Calculated properties

gaseous n-C4H10, name: butane
functional: ωB97M-V//ωB97X-D3(BJ)
vertical ionization potential: 11.34 eV
adiabatic ionization energy: 10.13 eV